First-principles data

1. GaN, (Va_Ga–Va_N) defect complex, charge +1, spin 1/2, about C1 symmetry, nucleus: Ga with 4 N at 1.94 to 1.95 Å, 3.5 Å from the atom with the most spin: HSE06 (remark: the isotropic part lacks core polarization) gallium-69 contact hyperfine constant -7.19 MHz, ⁶⁹Ga anisotropic hyperfine parameter b (A∥ = a + 2b) 0.45 MHz